Relaxed structures from a DFT study of an As vacancy near the interface of pseudomorphic Al0.25Ga0.75As on GaAs(001)

They can include metastable forms and reference structures, such as a clean host or a free molecule. Learned potentials proposed many of the starting structures, and made any amorphous part.

A periodic cell (Al12As95Ga84, charge -4, net moment 1 μB), relaxed in r2SCAN:
191
Lattice="11.3359 0 0 0 11.3359 0 0 0 34.0223" pbc="T T T"
As 1.448 1.394 0.717
As 7.114 1.39 0.715
As 4.286 4.233 0.719
As 9.966 4.231 0.714
As 1.449 7.05 0.712
As 7.118 7.059 0.718
As 4.29 9.902 0.717
As 9.957 9.898 0.72
Ga 8.551 5.646 2.147
Ga 0.037 8.466 2.147
Ga 0.042 2.813 2.16
Ga 5.704 2.81 2.153
Ga 2.868 5.642 2.16
Ga 5.703 8.478 2.153
Ga 2.871 11.315 2.153
Ga 8.539 11.316 2.153
As 7.142 4.222 3.542
As 1.459 9.875 3.542
As 4.285 1.396 3.561
As 9.963 1.387 3.56
As 1.45 4.231 3.574
As 4.295 7.054 3.56
As 9.964 7.052 3.57
As 7.124 9.893 3.558
Ga 2.868 2.811 5.016
Ga 8.554 2.814 5
Ga 0.038 5.639 5.035
Ga 5.727 5.629 4.977
Ga 2.864 8.461 4.999
Ga 8.542 8.472 4.997
Ga 0.049 11.287 4.977
Ga 5.704 11.309 4.993
As 1.456 1.341 6.374
As 7.13 1.387 6.386
As 4.335 4.221 6.375
As 9.979 4.189 6.437
As 1.487 7.035 6.435
As 7.133 7.048 6.401
As 4.288 9.882 6.387
As 9.964 9.879 6.402
Ga 2.94 0.018 7.847
Ga 5.656 2.733 7.846
Ga 8.544 5.624 7.847
Ga 0.049 8.464 7.846
Ga 5.709 8.483 7.823
Ga 8.526 11.299 7.823
Ga 0.103 2.743 7.885
Ga 2.929 5.572 7.883
As 9.915 1.37 9.225
As 7.063 4.24 9.222
Ga 1.381 4.292 9.197
As 4.3 7.093 9.224
As 1.431 9.944 9.222
As 7.081 9.926 9.226
As 4.092 1.581 9.297
As 9.968 7.039 9.269
Ga 5.579 0.088 10.54
Ga 8.503 2.835 10.62
Ga 2.833 8.5 10.62
Ga 8.507 8.495 10.632
Ga 0.056 0.061 10.709
Ga 0.076 5.591 10.741
Ga 5.604 5.61 10.708
As 1.528 1.625 11.861
As 4.036 4.134 11.855
As 7.036 1.44 12.022
As 7.065 7.089 12.04
As 9.911 9.935 12.04
As 4.225 9.965 12.023
As 9.875 4.248 12.102
As 1.417 7.127 12.101
Ga 2.735 0.105 13.34
Ga 5.553 2.926 13.337
Ga 8.467 0.024 13.422
Ga 0.023 2.766 13.389
Ga 2.894 5.636 13.387
Ga 5.636 8.529 13.422
Ga 8.454 5.67 13.47
Ga 11.326 8.541 13.471
As 4.221 1.437 14.819
As 1.399 4.26 14.831
As 9.891 1.429 14.862
As 7.016 4.248 14.858
As 4.229 7.102 14.861
As 9.901 7.093 14.872
As 7.061 9.932 14.858
As 1.409 9.977 14.86
Ga 5.63 0.027 16.236
Ga 2.81 2.847 16.235
Ga 8.463 2.845 16.249
Ga 11.331 5.661 16.25
Ga 2.812 8.528 16.25
Ga 11.307 0.019 16.267
Ga 5.638 5.685 16.266
Ga 8.481 8.512 16.266
As 1.397 1.432 17.693
As 7.055 1.421 17.69
As 4.223 4.258 17.692
As 9.897 4.257 17.685
As 1.398 7.094 17.686
As 7.065 7.091 17.7
As 4.234 9.935 17.689
As 9.9 9.927 17.7
Ga 2.813 0.01 19.096
Ga 8.478 0.007 19.098
Ga 5.644 2.842 19.096
Ga 11.315 2.843 19.096
Ga 2.813 5.675 19.096
Ga 8.488 5.671 19.098
Ga 5.648 8.513 19.097
Ga 11.319 8.503 19.098
As 4.234 1.419 20.535
As 9.903 1.417 20.532
As 1.399 4.254 20.535
As 7.07 4.25 20.532
As 4.236 7.086 20.532
As 9.906 7.083 20.536
As 1.403 9.919 20.532
As 7.069 9.92 20.537
Al 5.654 0.002 21.942
Al 11.323 -0.001 21.939
Ga 2.82 2.836 21.947
Ga 8.49 2.834 21.946
Al 5.656 5.668 21.939
Al 11.324 5.668 21.945
Ga 2.823 8.503 21.946
Ga 8.491 8.502 21.947
As 1.406 1.408 23.371
As 7.075 1.408 23.372
As 4.248 4.25 23.371
As 9.915 4.247 23.373
As 1.408 7.077 23.372
As 7.075 7.076 23.371
As 4.247 9.917 23.372
As 9.916 9.916 23.371
Ga -0.001 2.83 24.789
Ga 5.667 2.831 24.788
Ga 2.834 5.665 24.789
Ga 8.501 5.665 24.788
Ga 0 8.499 24.789
Ga 5.668 8.499 24.788
Ga 2.832 11.333 24.788
Ga 8.501 11.333 24.788
As 4.255 1.408 26.218
As 9.922 1.408 26.219
As 1.422 4.241 26.219
As 7.09 4.242 26.218
As 4.255 7.077 26.218
As 9.923 7.076 26.218
As 1.422 9.91 26.218
As 7.09 9.909 26.219
Ga 2.844 2.827 27.639
Ga 8.512 2.827 27.638
Al 0.009 5.66 27.631
Al 5.677 5.66 27.63
Ga 2.844 8.496 27.638
Ga 8.512 8.495 27.639
Al 0.008 11.327 27.631
Al 5.676 11.329 27.631
As 1.428 1.399 29.052
As 7.096 1.401 29.053
As 4.271 4.241 29.054
As 9.937 4.241 29.055
As 1.429 7.069 29.053
As 7.096 7.068 29.053
As 4.269 9.91 29.055
As 9.938 9.909 29.055
Ga 0.022 2.822 30.478
Ga 5.691 2.825 30.48
Ga 2.857 5.659 30.477
Ga 8.523 5.659 30.48
Ga 0.023 8.492 30.48
Ga 5.69 8.491 30.479
Ga 2.855 11.326 30.48
Ga 8.524 11.327 30.479
As 4.277 1.403 31.901
As 9.945 1.401 31.902
As 1.447 4.232 31.895
As 7.113 4.235 31.904
As 4.278 7.07 31.902
As 9.946 7.07 31.902
As 1.444 9.903 31.904
As 7.113 9.902 31.9
Ga 2.864 2.819 33.332
Ga 8.533 2.818 33.335
Al 0.033 5.647 33.315
Al 5.696 5.651 33.325
Ga 2.864 8.485 33.335
Ga 8.532 8.487 33.333
Al 0.029 11.32 33.325
Al 5.697 11.319 33.32

A periodic cell (Al12As95Ga84, charge -3), relaxed in r2SCAN:
191
Lattice="11.3359 0 0 0 11.3359 0 0 0 34.0223" pbc="T T T"
As 7.049 1.441 0.713
As 1.382 1.45 0.708
As 4.217 4.285 0.708
As 9.897 4.284 0.712
As 1.384 7.106 0.712
As 7.053 7.111 0.71
As 4.226 9.954 0.713
As 9.893 9.95 0.71
Ga 2.803 0.042 2.147
Ga 5.626 2.864 2.147
Ga 8.473 0.031 2.152
Ga 11.308 2.868 2.16
Ga 2.799 5.696 2.16
Ga 8.473 5.699 2.153
Ga 5.637 8.53 2.152
Ga 11.304 8.53 2.153
As 7.032 4.289 3.538
As 1.379 9.971 3.538
As 4.213 1.454 3.564
As 9.882 1.453 3.555
As 1.389 4.278 3.569
As 4.214 7.121 3.555
As 9.893 7.111 3.557
As 7.051 9.952 3.554
Ga 5.633 0.034 4.997
Ga 11.309 0.046 5
Ga 2.801 2.866 5.032
Ga 8.447 2.878 4.974
Ga 5.621 5.694 5
Ga 11.307 5.696 5.015
Ga 8.47 8.533 4.992
Ga 2.789 8.556 4.975
As 1.353 1.47 6.431
As 7.042 1.457 6.398
As 4.197 4.314 6.431
As 9.839 4.284 6.37
As 7.044 7.118 6.383
As 1.383 7.164 6.371
As 4.21 9.962 6.398
As 9.885 9.959 6.383
Ga 2.788 0.038 7.846
Ga 8.463 0.021 7.824
Ga 5.629 2.88 7.846
Ga 8.517 5.77 7.846
Ga 5.646 8.54 7.824
Ga 11.234 8.486 7.846
Ga 11.244 2.931 7.88
Ga 2.736 5.758 7.88
As 9.872 1.411 9.223
Ga 1.459 4.208 9.19
As 7.109 4.263 9.221
As 4.256 7.131 9.223
As 1.404 9.894 9.221
As 7.09 9.913 9.226
As 4.203 1.464 9.267
As 10.081 6.922 9.297
Ga 8.591 8.413 10.54
Ga 0.001 0.002 10.619
Ga 5.662 0.006 10.633
Ga 5.666 5.667 10.619
Ga 2.757 2.911 10.74
Ga 8.566 2.892 10.708
Ga 2.776 8.437 10.708
As 10.131 4.369 11.859
As 1.3 6.873 11.86
As 7.103 1.413 12.04
As 7.131 7.061 12.023
As 4.255 9.901 12.04
As 9.943 9.873 12.023
As 1.415 1.375 12.102
As 4.294 4.253 12.102
Ga 8.611 5.574 13.339
Ga 0.095 8.394 13.339
Ga 11.271 2.863 13.387
Ga 2.805 5.734 13.387
Ga 5.698 8.475 13.422
Ga 8.529 11.307 13.422
Ga 5.711 2.829 13.47
Ga 2.839 11.293 13.47
As 1.431 4.238 14.833
As 9.942 7.063 14.822
As 4.263 1.406 14.874
As 9.935 1.397 14.864
As 7.148 4.249 14.862
As 4.272 7.07 14.865
As 1.419 9.857 14.863
As 7.103 9.901 14.861
Ga 0.017 5.651 16.232
Ga 5.699 5.653 16.247
Ga 8.534 8.471 16.24
Ga 0.016 11.305 16.247
Ga 2.832 2.836 16.253
Ga 8.525 2.813 16.27
Ga 2.856 8.479 16.27
Ga 5.683 11.322 16.263
As 1.425 1.4 17.689
As 7.095 1.403 17.703
As 4.268 4.244 17.689
As 9.942 4.243 17.696
As 1.425 7.062 17.696
As 7.103 7.073 17.693
As 4.266 9.91 17.703
As 9.932 9.901 17.693
Ga 0.014 2.822 19.097
Ga 5.674 2.825 19.099
Ga 2.846 5.655 19.097
Ga 8.518 5.656 19.096
Ga 0.013 8.486 19.096
Ga 5.684 8.49 19.099
Ga 2.843 11.33 19.099
Ga 8.514 11.32 19.098
As 4.255 1.414 20.541
As 9.925 1.411 20.537
As 1.427 4.242 20.54
As 7.092 4.245 20.537
As 4.257 7.08 20.537
As 9.926 7.078 20.541
As 1.423 9.913 20.537
As 7.093 9.912 20.542
Ga 8.506 2.829 21.947
Al 0.007 5.662 21.943
Al 5.673 5.664 21.941
Ga 2.839 8.498 21.947
Al 0.005 11.332 21.941
Al 5.672 11.332 21.942
Ga 2.838 2.83 21.952
Ga 8.508 8.496 21.95
As 1.412 1.414 23.376
As 7.08 1.415 23.375
As 4.255 4.257 23.376
As 9.922 4.255 23.375
As 1.414 7.083 23.375
As 7.08 7.082 23.376
As 4.253 9.924 23.375
As 9.922 9.924 23.376
Ga 2.831 0.003 24.791
Ga 8.499 0.003 24.791
Ga 5.665 2.837 24.791
Ga 11.333 2.836 24.792
Ga 2.832 5.672 24.792
Ga 8.5 5.67 24.791
Ga 5.665 8.505 24.791
Ga 11.334 8.504 24.791
As 4.242 1.426 26.218
As 9.909 1.426 26.218
As 1.41 4.258 26.218
As 7.078 4.258 26.217
As 4.242 7.095 26.218
As 9.91 7.094 26.217
As 1.41 9.926 26.217
As 7.078 9.926 26.218
Al 5.658 0.01 27.631
Al 11.326 0.009 27.631
Ga 2.824 2.844 27.643
Ga 8.491 2.844 27.642
Al 5.659 5.678 27.631
Al 11.326 5.678 27.631
Ga 2.824 8.513 27.642
Ga 8.492 8.512 27.642
As 1.397 1.427 29.054
As 7.065 1.428 29.054
As 4.241 4.271 29.054
As 9.906 4.271 29.053
As 1.397 7.098 29.053
As 7.066 7.096 29.054
As 4.24 9.939 29.054
As 9.908 9.939 29.054
Ga 2.817 0.017 30.483
Ga 8.485 0.017 30.482
Ga 5.651 2.851 30.483
Ga 11.317 2.85 30.48
Ga 2.817 5.687 30.48
Ga 8.485 5.684 30.483
Ga 5.65 8.519 30.482
Ga 11.319 8.519 30.483
As 4.226 1.441 31.897
As 9.895 1.44 31.897
As 1.393 4.274 31.889
As 7.064 4.271 31.898
As 4.227 7.109 31.897
As 9.895 7.108 31.896
As 1.396 9.939 31.898
As 7.063 9.94 31.894
Al 5.644 0.023 33.32
Al 11.312 0.024 33.322
Ga 2.805 2.863 33.328
Ga 8.479 2.858 33.338
Al 5.643 5.691 33.322
Al 11.312 5.691 33.319
Ga 2.81 8.525 33.338
Ga 8.477 8.526 33.333

A periodic cell (Al12As95Ga84, charge -2, net moment 1 μB), relaxed in r2SCAN:
191
Lattice="11.3359 0 0 0 11.3359 0 0 0 34.0223" pbc="T T T"
As 1.411 1.415 0.711
As 7.088 1.413 0.703
As 4.253 4.257 0.711
As 9.923 4.253 0.711
As 1.416 7.081 0.711
As 7.074 7.083 0.703
As 4.255 9.916 0.703
As 9.921 9.93 0.703
Ga 8.504 0.003 2.148
Ga 5.679 2.836 2.139
Ga 8.489 5.667 2.138
Ga 0.001 8.514 2.138
Ga 5.665 8.5 2.148
Ga 2.832 11.324 2.139
Ga 0.002 2.837 2.155
Ga 2.831 5.666 2.155
As 4.272 1.396 3.523
As 9.899 7.105 3.523
As 9.916 1.414 3.561
As 1.416 4.252 3.559
As 7.084 4.252 3.557
As 4.254 7.088 3.561
As 1.416 9.92 3.557
As 7.084 9.92 3.554
Ga 0.007 0.01 5.002
Ga 2.867 2.801 4.954
Ga 8.511 2.842 5.001
Ga 5.657 5.66 5.002
Ga 11.303 5.701 4.955
Ga 2.826 8.492 5.001
Ga 8.497 8.507 4.993
Ga 5.673 11.331 4.994
As 7.08 1.42 6.407
As 1.415 1.454 6.378
As 9.955 4.249 6.378
As 4.213 4.253 6.378
As 1.419 7.048 6.378
As 7.089 7.083 6.407
As 4.248 9.923 6.407
As 9.921 9.915 6.407
Ga 2.827 0.053 7.801
Ga 8.554 0.052 7.841
Ga 5.614 2.841 7.801
Ga 8.555 5.661 7.801
Ga 0.006 8.448 7.801
Ga 5.616 8.45 7.841
Ga 0.404 3.238 7.875
Ga 2.428 5.263 7.876
As 10.06 1.559 9.106
As 4.108 6.943 9.106
As 7.084 4.251 9.195
As 1.417 9.919 9.195
As 7.085 9.919 9.198
As 4.068 1.6 9.264
As 10.101 6.902 9.264
Ga 5.599 0.069 10.582
Ga 11.323 0.051 10.565
Ga 8.552 2.821 10.566
Ga 2.404 3.263 10.625
Ga 0.43 5.237 10.624
Ga 5.617 5.681 10.565
Ga 8.57 8.433 10.582
Ga 2.846 8.451 10.566
As 1.399 1.442 12.023
As 7.089 1.428 11.993
As 9.944 4.234 12.023
As 4.225 4.269 12.023
As 1.433 7.059 12.023
As 7.08 7.074 11.993
As 4.239 9.915 11.993
As 9.93 9.924 11.993
Ga 2.832 0.008 13.402
Ga 5.659 2.836 13.401
Ga 8.51 5.666 13.401
Ga 0.001 8.494 13.401
Ga 5.677 8.512 13.403
Ga 8.492 11.326 13.403
Ga 11.295 2.794 13.457
Ga 2.873 5.708 13.457
As 4.251 1.417 14.843
As 1.417 4.25 14.841
As 7.085 4.25 14.841
As 9.917 7.086 14.843
As 1.417 9.918 14.841
As 7.085 9.918 14.849
As 9.89 1.39 14.881
As 4.277 7.113 14.881
Ga 0.004 5.664 16.249
Ga 5.665 0.003 16.255
Ga 2.829 2.839 16.253
Ga 8.487 2.833 16.268
Ga 5.682 5.669 16.264
Ga 2.834 8.516 16.268
Ga 8.504 8.499 16.258
Ga 11.334 11.322 16.264
As 1.415 1.415 17.686
As 7.074 1.415 17.697
As 4.253 4.253 17.686
As 9.919 4.253 17.686
As 1.414 7.084 17.686
As 7.09 7.084 17.697
As 4.253 9.929 17.697
As 9.919 9.913 17.697
Ga 2.833 0.006 19.104
Ga 8.501 -0.001 19.101
Ga 0 2.835 19.096
Ga 5.662 2.836 19.104
Ga 2.833 5.668 19.096
Ga 8.508 5.667 19.104
Ga 0.001 8.496 19.104
Ga 5.668 8.503 19.102
As 4.247 1.422 20.538
As 9.918 1.419 20.53
As 1.418 4.25 20.531
As 7.086 4.25 20.532
As 4.249 7.086 20.53
As 9.92 7.084 20.538
As 1.418 9.918 20.532
As 7.086 9.918 20.534
Al -0.001 0.001 21.94
Al 5.667 0.001 21.942
Ga 8.502 2.834 21.95
Al 0.002 5.666 21.944
Al 5.667 5.669 21.94
Ga 2.834 8.502 21.95
Ga 2.831 2.837 21.953
Ga 8.502 8.502 21.952
As 1.411 1.414 23.37
As 7.081 1.414 23.37
As 4.255 4.257 23.37
As 9.923 4.254 23.37
As 1.414 7.082 23.37
As 7.08 7.081 23.37
As 4.254 9.923 23.37
As 9.923 9.924 23.37
Ga 2.833 0.001 24.789
Ga 8.502 0.001 24.79
Ga 5.668 2.835 24.789
Ga 11.335 2.834 24.791
Ga 2.835 5.67 24.791
Ga 8.501 5.668 24.789
Ga 0 8.503 24.789
Ga 5.667 8.502 24.79
As 4.25 1.419 26.211
As 9.917 1.419 26.214
As 1.418 4.25 26.212
As 7.086 4.25 26.212
As 4.25 7.088 26.214
As 9.917 7.087 26.211
As 1.418 9.918 26.212
As 7.086 9.918 26.212
Al 0 0 27.628
Al 5.667 0.001 27.627
Ga 2.835 2.834 27.639
Ga 8.501 2.835 27.641
Al -0.001 5.67 27.626
Al 5.668 5.669 27.628
Ga 2.833 8.503 27.641
Ga 8.502 8.502 27.64
As 1.414 1.413 29.049
As 7.079 1.414 29.049
As 4.255 4.255 29.048
As 9.923 4.258 29.048
As 1.411 7.082 29.049
As 7.081 7.081 29.049
As 4.255 9.925 29.049
As 9.923 9.923 29.049
Ga 2.834 0.001 30.48
Ga 8.502 0.001 30.477
Ga 0.001 2.837 30.475
Ga 5.667 2.834 30.48
Ga 2.832 5.667 30.475
Ga 8.502 5.669 30.48
Ga -0.001 8.502 30.48
Ga 5.668 8.503 30.477
As 4.249 1.42 31.895
As 9.92 1.421 31.886
As 1.418 4.251 31.892
As 7.086 4.25 31.893
As 4.248 7.085 31.886
As 9.918 7.086 31.895
As 1.418 9.918 31.893
As 7.086 9.919 31.891
Al 0 0.006 33.312
Al 5.668 0 33.316
Ga 2.832 2.836 33.333
Ga 8.507 2.835 33.326
Al 0.001 5.667 33.319
Al 5.663 5.668 33.312
Ga 2.834 8.497 33.326
Ga 8.501 8.504 33.329

A periodic cell (Al12As95Ga84, charge -2, net moment 1 μB), relaxed in r2SCAN:
191
Lattice="11.3359 0 0 0 11.3359 0 0 0 34.0223" pbc="T T T"
As 1.411 1.423 0.723
As 7.086 1.416 0.727
As 4.27 4.25 0.739
As 9.91 4.26 0.738
As 1.418 7.072 0.723
As 7.078 7.079 0.727
As 4.251 9.925 0.728
As 9.928 9.919 0.729
Ga 2.832 0.013 2.161
Ga 8.51 0.006 2.162
Ga 0.004 2.846 2.168
Ga 5.698 2.838 2.188
Ga 2.832 5.656 2.168
Ga 8.475 5.664 2.188
Ga 0.003 8.488 2.162
Ga 5.661 8.496 2.162
As 4.256 1.43 3.571
As 9.919 1.432 3.572
As 1.417 4.252 3.586
As 7.088 4.251 3.643
As 4.255 7.068 3.572
As 9.917 7.07 3.573
As 1.417 9.919 3.553
As 7.085 9.919 3.557
Ga 0.001 0.006 4.982
Ga 5.679 0.01 4.987
Ga 2.85 2.842 5.033
Ga 11.325 5.662 5.035
Ga 2.834 8.494 4.982
Ga 8.492 8.491 4.987
Ga 8.582 2.864 5.081
Ga 5.595 5.636 5.079
As 1.433 1.387 6.385
As 7.068 1.45 6.403
As 1.405 7.113 6.389
As 7.105 7.051 6.404
As 4.286 9.887 6.375
As 9.886 9.95 6.375
As 10.087 4.184 6.547
As 4.089 4.319 6.542
Ga 8.497 0.036 7.817
Ga 5.606 2.864 7.807
Ga 8.566 5.639 7.81
Ga 5.673 8.464 7.818
Ga 11.307 8.525 7.77
Ga 2.865 11.311 7.769
Ga 0.441 2.878 8.143
Ga 2.395 5.612 8.143
As 9.966 1.436 9.178
As 4.154 1.474 9.211
As 7.084 4.252 9.206
As 10.015 7.029 9.214
As 4.201 7.066 9.176
As 1.416 9.92 9.198
As 7.084 9.919 9.203
Ga 2.291 2.918 10.26
Ga 0.531 5.58 10.275
Ga 5.648 0.056 10.596
Ga 8.572 2.863 10.597
Ga 5.594 5.641 10.596
Ga 8.519 8.448 10.597
Ga 2.873 8.526 10.614
Ga 11.294 11.311 10.615
As 4.068 4.174 11.853
As 10.093 4.331 11.86
As 1.382 1.392 12.014
As 7.096 1.458 11.996
As 7.069 7.046 11.996
As 1.447 7.115 12.017
As 4.279 9.948 12.027
As 9.887 9.892 12.028
Ga 5.587 2.867 13.323
Ga 8.575 5.638 13.327
Ga 2.834 0.012 13.415
Ga 8.482 0.013 13.414
Ga 11.309 2.845 13.374
Ga 2.856 5.66 13.372
Ga 5.683 8.492 13.414
Ga 11.332 8.493 13.417
As 4.249 1.436 14.831
As 9.909 1.43 14.833
As 1.416 4.252 14.817
As 7.081 4.251 14.761
As 4.255 7.075 14.832
As 9.916 7.07 14.831
As 1.416 9.921 14.841
As 7.084 9.919 14.846
Ga 5.659 0.008 16.24
Ga 11.334 0.012 16.239
Ga 2.827 2.848 16.239
Ga 8.47 2.838 16.218
Ga 0.004 5.656 16.235
Ga 5.694 5.666 16.216
Ga 2.832 8.493 16.241
Ga 8.508 8.496 16.245
As 1.414 1.424 17.674
As 7.077 1.419 17.674
As 9.905 4.248 17.66
As 4.264 4.259 17.661
As 1.413 7.077 17.674
As 7.086 7.082 17.674
As 4.247 9.921 17.671
As 9.923 9.923 17.672
Ga 2.83 0.002 19.084
Ga 8.5 0.001 19.082
Ga 5.663 2.837 19.085
Ga 11.326 2.838 19.081
Ga 2.84 5.667 19.081
Ga 8.504 5.667 19.085
Ga 0.002 8.502 19.085
Ga 5.667 8.503 19.082
As 4.247 1.419 20.52
As 9.915 1.419 20.519
As 1.417 4.251 20.516
As 7.085 4.251 20.52
As 4.25 7.088 20.519
As 9.918 7.087 20.52
As 1.417 9.918 20.521
As 7.085 9.919 20.519
Al 5.667 0.001 21.93
Al 11.334 0.001 21.931
Ga 2.829 2.835 21.939
Ga 8.5 2.835 21.941
Al 0.002 5.669 21.93
Al 5.668 5.669 21.931
Ga 2.834 8.503 21.941
Ga 8.501 8.502 21.94
As 1.411 1.413 23.364
As 7.08 1.413 23.364
As 4.253 4.255 23.362
As 9.923 4.256 23.363
As 1.413 7.082 23.364
As 7.08 7.082 23.364
As 4.255 9.924 23.364
As 9.922 9.923 23.364
Ga 2.833 0.001 24.786
Ga 8.501 0.001 24.787
Ga -0.001 2.835 24.787
Ga 5.667 2.835 24.786
Ga 2.834 5.668 24.786
Ga 8.502 5.668 24.786
Ga -0.001 8.502 24.787
Ga 5.668 8.502 24.786
As 4.249 1.419 26.213
As 9.917 1.419 26.213
As 1.418 4.25 26.213
As 7.086 4.25 26.213
As 4.25 7.087 26.213
As 9.917 7.086 26.213
As 1.418 9.918 26.213
As 7.086 9.918 26.213
Al 0 0.001 27.631
Al 5.668 0.001 27.631
Ga 2.834 2.835 27.643
Ga 8.502 2.835 27.644
Al 0 5.668 27.631
Al 5.667 5.668 27.631
Ga 2.834 8.502 27.643
Ga 8.502 8.502 27.643
As 1.414 1.412 29.056
As 7.08 1.413 29.056
As 4.254 4.256 29.058
As 9.925 4.255 29.058
As 1.412 7.081 29.056
As 7.081 7.081 29.056
As 4.256 9.923 29.056
As 9.923 9.924 29.057
Ga 2.835 0 30.488
Ga 8.502 0 30.488
Ga 0.003 2.833 30.489
Ga 5.668 2.834 30.488
Ga 2.831 5.669 30.489
Ga 8.502 5.668 30.488
Ga -0.001 8.502 30.488
Ga 5.668 8.502 30.488
As 4.251 1.418 31.906
As 9.919 1.418 31.905
As 1.419 4.25 31.91
As 7.087 4.25 31.905
As 4.25 7.086 31.905
As 9.918 7.086 31.906
As 1.419 9.918 31.905
As 7.087 9.918 31.908
Al 0.002 0.001 33.331
Al 5.669 0.001 33.334
Ga 2.843 2.837 33.348
Ga 8.506 2.836 33.344
Al 5.666 5.666 33.331
Al 11.33 5.665 33.335
Ga 2.833 8.501 33.344
Ga 8.502 8.501 33.347

A periodic cell (Al12As95Ga84, charge -1), relaxed in r2SCAN:
191
Lattice="11.3359 0 0 0 11.3359 0 0 0 34.0223" pbc="T T T"
As 1.411 1.421 0.732
As 7.083 1.419 0.739
As 1.415 7.074 0.732
As 7.079 7.077 0.739
As 4.247 9.927 0.74
As 9.929 9.916 0.74
As 4.275 4.246 0.751
As 9.9 4.264 0.751
Ga 2.83 0.015 2.172
Ga 8.51 0.006 2.161
Ga 0.003 2.85 2.164
Ga 5.701 2.839 2.205
Ga 2.83 5.652 2.164
Ga 8.467 5.663 2.205
Ga 0.002 8.486 2.172
Ga 5.659 8.495 2.162
As 4.245 1.442 3.592
As 9.92 1.439 3.572
As 1.416 4.252 3.591
As 4.25 7.062 3.573
As 9.924 7.059 3.593
As 1.416 9.92 3.574
As 7.084 9.92 3.557
As 7.084 4.251 3.684
Ga 5.68 0.015 4.977
Ga 11.33 0.019 4.981
Ga 2.838 8.484 4.981
Ga 8.489 8.488 4.976
Ga 2.837 2.858 5.051
Ga 8.601 2.86 5.099
Ga 5.568 5.642 5.1
Ga 11.332 5.644 5.052
As 1.434 1.388 6.41
As 7.061 1.459 6.4
As 7.107 7.043 6.4
As 1.399 7.114 6.41
As 4.294 9.877 6.359
As 9.875 9.961 6.359
As 10.124 4.167 6.597
As 4.045 4.335 6.597
Ga 8.477 0.028 7.797
Ga 5.609 2.875 7.803
Ga 8.56 5.627 7.803
Ga 5.691 8.475 7.797
Ga 11.298 8.559 7.752
Ga 2.871 11.279 7.752
Ga 0.392 2.75 8.22
Ga 2.441 5.753 8.22
As 4.215 1.405 9.173
As 9.922 1.385 9.218
As 7.084 4.251 9.207
As 4.247 7.118 9.218
As 9.954 7.098 9.172
As 1.416 9.919 9.2
As 7.084 9.919 9.198
Ga 2.385 2.756 10.191
Ga 0.448 5.747 10.19
Ga 5.675 0.036 10.608
Ga 8.567 2.873 10.605
Ga 5.602 5.63 10.605
Ga 8.493 8.467 10.609
Ga 2.88 8.558 10.635
Ga 11.289 11.281 10.635
As 4.038 4.155 11.805
As 10.131 4.349 11.805
As 1.383 1.387 11.998
As 7.101 1.459 11.999
As 7.067 7.043 11.999
As 1.449 7.115 11.998
As 9.878 9.88 12.043
As 4.291 9.959 12.043
Ga 5.568 2.857 13.306
Ga 8.601 5.647 13.306
Ga 2.841 0.021 13.42
Ga 8.484 0.016 13.426
Ga 11.324 2.865 13.353
Ga 2.844 5.638 13.353
Ga 5.685 8.487 13.426
Ga 11.327 8.482 13.42
As 7.085 4.251 14.719
As 4.248 1.441 14.832
As 9.921 1.443 14.81
As 1.417 4.251 14.813
As 4.246 7.062 14.81
As 9.92 7.063 14.832
As 1.417 9.919 14.824
As 7.085 9.919 14.847
Ga 0 0.014 16.228
Ga 5.661 0.008 16.243
Ga 8.467 2.84 16.2
Ga 2.828 2.851 16.244
Ga 0.005 5.653 16.24
Ga 5.701 5.664 16.196
Ga 2.833 8.489 16.232
Ga 8.508 8.496 16.247
As 9.899 4.245 17.649
As 4.273 4.261 17.649
As 1.415 1.421 17.666
As 7.081 1.422 17.662
As 1.415 7.078 17.666
As 7.084 7.078 17.661
As 4.245 9.917 17.66
As 9.927 9.926 17.66
Ga 2.83 -0.001 19.081
Ga 8.503 0.003 19.077
Ga 5.667 2.838 19.081
Ga 11.322 2.834 19.074
Ga 2.847 5.669 19.075
Ga 8.502 5.665 19.081
Ga 0.004 8.504 19.081
Ga 5.666 8.501 19.077
As 4.248 1.419 20.509
As 9.915 1.418 20.514
As 1.418 4.25 20.5
As 7.086 4.25 20.515
As 4.251 7.088 20.514
As 9.918 7.087 20.509
As 1.418 9.918 20.516
As 7.086 9.918 20.507
Al 5.668 0.001 21.925
Al 11.335 0.001 21.929
Ga 2.83 2.835 21.933
Ga 8.501 2.835 21.94
Al 0.003 5.669 21.922
Al 5.669 5.669 21.929
Ga 2.835 8.503 21.941
Ga 8.502 8.503 21.936
As 1.412 1.414 23.359
As 7.08 1.413 23.36
As 4.253 4.255 23.357
As 9.925 4.257 23.357
As 1.413 7.08 23.359
As 7.081 7.082 23.36
As 4.256 9.925 23.36
As 9.922 9.923 23.36
Ga 2.834 0.001 24.785
Ga 8.501 0 24.786
Ga 0 2.835 24.785
Ga 5.666 2.835 24.785
Ga 2.833 5.668 24.785
Ga 8.503 5.669 24.785
Ga -0.001 8.502 24.785
Ga 5.668 8.503 24.786
As 4.249 1.419 26.213
As 9.918 1.419 26.212
As 7.086 4.25 26.212
As 1.418 4.25 26.212
As 4.249 7.086 26.212
As 9.918 7.086 26.213
As 1.418 9.918 26.212
As 7.086 9.918 26.212
Al -0.001 0.001 27.631
Al 5.668 0 27.631
Ga 2.833 2.835 27.645
Ga 8.503 2.834 27.644
Al 0 5.668 27.632
Al 5.667 5.668 27.632
Ga 2.834 8.502 27.644
Ga 8.501 8.502 27.644
As 1.413 1.413 29.061
As 7.081 1.412 29.06
As 4.253 4.257 29.062
As 9.925 4.254 29.062
As 1.412 7.081 29.06
As 7.08 7.081 29.06
As 4.256 9.922 29.06
As 9.922 9.925 29.06
Ga 2.835 0 30.489
Ga 8.501 0 30.492
Ga 0.003 2.833 30.495
Ga 5.668 2.834 30.489
Ga 2.83 5.669 30.495
Ga 8.501 5.668 30.489
Ga 5.668 8.502 30.492
Ga 11.334 8.502 30.489
As 4.252 1.417 31.911
As 9.918 1.418 31.915
As 1.418 4.25 31.923
As 7.086 4.25 31.91
As 4.249 7.087 31.915
As 9.916 7.087 31.911
As 1.417 9.918 31.91
As 7.086 9.918 31.917
Al 5.667 0.002 33.34
Ga 8.502 2.837 33.348
Al 5.667 5.665 33.337
Al 11.324 5.667 33.342
Ga 2.831 8.503 33.346
Al 0.002 11.335 33.336
Ga 2.846 2.834 33.353
Ga 8.502 8.5 33.351
